Computed values

We ran r2SCAN+rVV10 with HSE06 band edges on P63/mmc AuSn(0001) on P3121 Te(10-10) (remark: this method failed a lab check: a barrier's change between two metals on one substrate) and found that its electron barrier is 0.29 eV and its hole barrier is 0.13 eV.
When an YSi2(10-11) [P6/mmm] contact to SrCO3(101) [Pnma] is calculated with r2SCAN+rVV10 with HSE06 band edges (remark: this method failed a lab check: a barrier's change between two metals on one substrate), the electron barrier is 2.41 eV and the hole barrier is 3.99 eV.
When Pm-3m BaZrO3(110) on P63/mmc SrIn2P2(10-10) is calculated with r2SCAN+rVV10 with HSE06 band edges, the valence offset (film less substrate) is -3.82 eV and the conduction offset (film less substrate) is -0.14 eV.
When Cr(110) [Im-3m] on RbAu(110) [Pm-3m] is calculated with r2SCAN+rVV10, the shortest distance across is 2.64 Å and the interface dipole is 2.42 eV.
When GaN(11-20) [P63mc] on BN(110) [F-43m] is calculated with r2SCAN+rVV10, the work of separation is 0.74 J/m², the shortest distance across is 1.56 Å and the interface dipole is -0.65 eV.
We ran r2SCAN with HSE06 band edges on VZn3 on an AlN(0001) substrate (remark: this method failed its lab check) and found that its electron barrier is 2.60 eV and its hole barrier is 3.01 eV.
When a SrS2(112) [I4/mcm]/CuBr(100) [F-43m] heterostructure is calculated with r2SCAN+rVV10 with HSE06 band edges, the valence offset (film less substrate) is 0.03 eV and the conduction offset (film less substrate) is 0.22 eV.
When Hf3Si2 on a β-Ga2O3(001) substrate is calculated with r²SCAN, the interface energy is -2.03 J/m².